{"formula": "Pb3MoO6", "sg": "C2/m", "xc": "LDA", "hole effective mass (harmonic mean over directions) [m_e]": 0.607}
{"formula": "C6H4ClNO", "sg": "P21", "case": "at 0.5 GPa", "xc": "r2SCAN+D4", "remark": "doubtful", "hole effective mass (harmonic mean over directions) [m_e]": 6.487}
{"formula": "Ba2CaB2O6", "sg": "R-3m", "xc": "r2SCAN", "hole effective mass (harmonic mean over directions) [m_e]": 1.606}
{"formula": "C6H5BrN2", "sg": "P-1", "xc": "r2SCAN+D3(BJ)", "remark": "doubtful", "hole effective mass (harmonic mean over directions) [m_e]": 3.906}
{"formula": "MgZn3Hg2Te6", "sg": "C2", "case": "+0.8% biaxial strain parallel to (001)", "xc": "r2SCAN", "hole effective mass (harmonic mean over directions) [m_e]": 0.203, "strain energy Es [meV per atom]": 0.645, "mean biaxial stress (tension positive) [GPa]": 0.419}
{"formula": "Cu2TiSe2Te", "sg": "Imm2", "case": "(001) biaxial strain, ε∥ = +3%, ε⊥ = 0", "xc": "LDA", "hole effective mass (harmonic mean over directions) [m_e]": 0.618}
{"formula": "xenon(II) fluoride", "sg": "I4/mmm", "case": "uniaxial [001] strain of +0.75%", "xc": "r2SCAN+rVV10", "hole effective mass (harmonic mean over directions) [m_e]": 1.877}
{"formula": "CsClF2", "sg": "P6_3/mmc", "xc": "WC", "remark": "doubtful", "hole effective mass (harmonic mean over directions) [m_e]": 4.336}